Calculated properties

RuO2 (110)/CuPN2 (101) by r2SCAN+rVV10 => smallest cross-interface atomic separation 1.41 Å, interfacial dipole energy 0.449 eV